Computed values

At the HSE06 ΔSCF on r2SCAN geometries level, F on C's site next to P on Si's site in 4H-SiC (P63mc) (4H polytype, charge +2, on the C site with 4 Si at 1.89 Å and the Si site with 4 C at 1.89 to 1.90 Å, atom: P with 3 C at 1.83 to 1.87 Å, part of the defect) (remark: such values missed their lab check, which had only other elements) shows a core-level P 2p binding-energy shift (relative to P on Si's site at charge +1) of -1.60 eV. According to HSE06 ΔSCF on r2SCAN geometries, O on N's site next to P on N's site in wurtzite GaN (P63mc) (charge +1, atom: P with 4 Ga at 2.20 to 2.21 Å, part of the defect) (remark: such values missed their lab check, which had only other elements) has a core-level P 2p binding-energy shift (relative to P on Ga's site at charge +2) of -5.79 eV. According to PBEsol ΔSCF on r2SCAN geometries, Sb on In's site in zinc-blende InP (F-43m) (charge +2, atom: P with 1 Sb at 2.52 Å and 3 In at 2.63 Å, 2.5 Å from the defect) (remark: such values missed their lab check, which had only other elements; one k-point can split like atoms by about 0.3 eV) has a core-level P 2p binding-energy shift (relative to the perfect crystal) of 1.04 eV.